First-principles data

Q: What does PBEsol give for InAlPAs [P3m1] (remark: without LO-TO splitting)?
A: The highest optical phonon frequency at Γ is 407 cm-1.

Q: What does HSE06@PBE give for Li8Te3O [Pm-3m]?
A: The computed bandgap is 2.23 eV.

Task: estimate the WC result for ScCu2Si2 [I4/mmm].
Answer: computed bandgap 0.00 eV

Task: estimate the PET-OMAD-S (machine-learned potential) result for YCo2Si2 [I4/mmm] (remark: without LO-TO splitting).
Answer: highest optical phonon frequency at Γ 415 cm-1